Task: estimate the SevenNet-l3i5 (machine-learned potential) result for OsCs2Cl5Br(100) [I4mm] (7.3 Å film).
Answer: γ_surf 0.06 J/m2

Q: What does PBEsol give for a neutral Mo vacancy in ScMoB2 [Amm2] (28-atom cell)?
A: The density of states within about 0.4 eV of the Fermi energy is 0.509 states/eV per atom.

Task: estimate the r2SCAN+rVV10 result for AlRuNbMg [F-43m] (remark: doubtful).
Answer: hole effective mass mh* harmonically averaged over directions 0.583 m_e

Task: estimate the LDA result for a 2D slab of InTe [R-3m] (1 layer).
Answer: IP 5.30 eV

Task: estimate the PET-OMat-S (machine-learned potential) result for the neutral tantalum vacancy (next to 2 Pd and 12 Ta) in Pd2Ta3 [I4/mmm] (25-atom cell, Pd-rich).
Answer: E_f 2.56 eV

Task: estimate the r2SCAN result for oxygen-site phosphorus (2-fold site) in VInO4-V (3.12% P) (remark: doubtful: the cells may differ in a second way, such as a distortion that only some of them made, so their differences needn't come from the stated change).
Answer: cell length a 4.843 Å, lattice parameter b 5.824 Å, cell parameter along the c axis 5.070 Å and lattice volume change on a per-atom basis 7.168 %

Q: What does PET-OMat-S (machine-learned potential) give for Sn substituting for Al in Ga5AlAs2Sb4 [Pm] (1 in 4)?
A: The substitution energy E_sub is 0.72 eV.

Q: What does TM give for a neutral Al interstitial in CaPd4Al6 [P-6m2] (33-atom cell, from the pure elements) (remark: doubtful: it includes the strain energy of another functional's geometry)?
A: The E_f is 1.22 eV.

Task: estimate the r2SCAN+D3(BJ)-ATM result for ThFr2I6(0001) [P-3m1] (13.7 Å film).
Answer: γ_surf 0.10 J/m2

Task: estimate the BEEF-vdW result for Ni3Pt2Fe2 [I4/mmm] (remark: doubtful: it includes the strain energy of another functional's geometry).
Answer: ΔEf -0.03 eV atom⁻¹

Task: estimate the vdW-DF-cx result for a neutral native titanium interstitial in Ti3ZrO8 [P-4m2] (48-atom cell) (remark: doubtful: the moment doesn't fit the electron count, so bands are partly filled on this k-mesh).
Answer: M_tot per cell 1.168 μB and largest on-site spin moment 0.189 μB

Task: estimate the SG4 result for PtNiCo2B4 [Cm].
Answer: density of states within about 0.4 eV of the Fermi energy 0.440 states/eV per atom

Task: estimate the PBEsol result for Co2Rh3Ru3(11-20) [R-3m] (4.0 Å film).
Answer: γ_surf 2.91 J/m2

Task: estimate the HSE06 result for Ni3PtCr(100) [C2/m] (19.0 Å film) (remark: doubtful: it includes the strain energy of another functional's geometry).
Answer: γ_surf 1.91 J/m2

Q: What does r2SCAN+rVV10 give for a sheet of Tl2HfSe3 [P21/m] (1 layer)?
A: The hole effective mass mh* harmonically averaged over directions is 0.406 m_e.

Task: estimate the HSE06 result for a neutral nitrogen interstitial defect in Al4Y3Ge2 [P31m] (27-atom cell).
Answer: density of states within about 0.4 eV of the Fermi energy 0.282 states/eV per atom

Task: estimate the r2SCAN result for the (11-20) surface of Sc2BiSe [R3m] (5.8 Å film).
Answer: mean nearest-neighbour distance 2.719 Å, geometric slab thickness excluding atomic radii 4.768 Å and shortest interatomic distance 2.638 Å

Q: What does r2SCAN+SOC give for the neutral aluminum vacancy (site 5 of 6) in Al6NiIrRu4 [P4mm] (48-atom cell)?
A: The density of states within about 0.4 eV of the Fermi energy is 0.579 states/eV per atom.

Q: What does PBEsol give for ZnCd2Mg2Te5 [I-4m2]?
A: The bulk elastic modulus is 41 GPa.

Q: What does PBEsol give for cobalt-site copper in CoHfSi [P4/nmm] (1 in 8)?
A: The density of states within about 0.4 eV of the Fermi energy is 0.659 states/eV per atom.

Task: estimate the rev-vdW-DF2 result for Zr4I8Br3Cl [Cm].
Answer: density of states within about 0.4 eV of the Fermi energy 0.603 states/eV per atom and enthalpy of mixing ΔH_mix from the Amm2 end members ZrI2Cl and ZrI2Br 0.169 meV/atom

Q: What does BLYP give for the (101) surface of Sc8InS4 [I4/m] (3.4 Å film)?
A: The calculated band gap is 0.00 eV.

Task: estimate the LDA result for BiCd2YO6 [R3].
Answer: calculated largest Eg near the Fermi energy 1.538 eV and calculated energy of the lowest unoccupied state relative to the highest occupied state 0.946 eV

Q: What does r2SCAN give for B2 InPd?
A: The volume per atom is 17.4 Å³ per atom.